I$\bar{4}$2d CuBS$_{2}$(110) with a P6$_{3}$/mmc WSe$_{2}$(0001) overlayer by r2SCAN+rVV10 -> work of separation 0.28 J/m2, smallest cross-interface atomic separation 3.32 Å, interfacial dipole energy 0.05 eV
Fddd Sc$_{2}$S$_{3}$(111) with a Fm$\bar{3}$m CaTe(100) overlayer by r2SCAN+rVV10 -> work of separation 0.41 J/m2, smallest cross-interface atomic separation 2.64 Å, interfacial dipole energy -0.72 eV
P4$_{2}$/mnm GeO$_{2}$(100) with a Pnma GeSe(100) overlayer by r2SCAN+rVV10 -> work of separation 0.31 J/m2, smallest cross-interface atomic separation 2.95 Å, interfacial dipole energy -0.72 eV
P-6m2 WN(10-10) on Pnma IrGe(001) by r2SCAN+rVV10 -> work of separation 1.49 J/m2, smallest cross-interface atomic separation 1.93 Å, contact potential difference (CPD) 0.50 eV
Pt(111) bonded to IrO$_{2}$(110) by r2SCAN+rVV10 -> work of separation 2.11 J/m2, min(W$_{sep}$, 2γ_metal) 2.11 J/m2, Young's contact angle 90 °, interfacial separation 1.70 Å
Cmcm CaPtO3(011) on I-42d AgGaSe2(101) by r2SCAN+rVV10 -> work of separation 1.57 J/m2, smallest cross-interface atomic separation 1.86 Å, interfacial dipole energy -0.17 eV
Tl(0001) on Sn-ended Zr2SnC(0001) (211 MAX structure) by r2SCAN+rVV10 -> work of separation 1.39 J/m2, min(W$_{sep}$, 2γ_metal) 0.94 J/m2, Young's contact angle 0 °, interfacial separation 2.91 Å
P-3m1 Ge2As2Te5(0001) on Cmcm TlI(010) by r2SCAN+rVV10 -> work of separation 0.33 J/m2, smallest cross-interface atomic separation 3.65 Å, interfacial dipole energy 0.07 eV
P4/nmm HfSiS(001) on P-421m BaS3(001) by r2SCAN+rVV10 (remark: this method failed a lab check: work of separation) -> work of separation 0.23 J/m2
P2$_{1}$/c La$_{2}$SiO$_{5}$(010) with a C2/c Y$_{2}$GeO$_{5}$(20$\bar{1}$) overlayer by r2SCAN+rVV10 -> work of separation 1.90 J/m2, smallest cross-interface atomic separation 2.24 Å, interfacial dipole energy 0.35 eV
NiAl(110) bonded to VC(001) by r2SCAN+rVV10 -> work of separation 2.14 J/m2, min(W$_{sep}$, 2γ_metal) 2.14 J/m2, Young's contact angle 86 °, interfacial separation 1.85 Å
P$\bar{3}$m1 TiS$_{2}$(0001) with a P$\bar{3}$m1 MgO$_{2}$H$_{2}$(0001) overlayer by r2SCAN+rVV10 -> work of separation 0.31 J/m2, smallest cross-interface atomic separation 2.34 Å, interfacial dipole energy -1.68 eV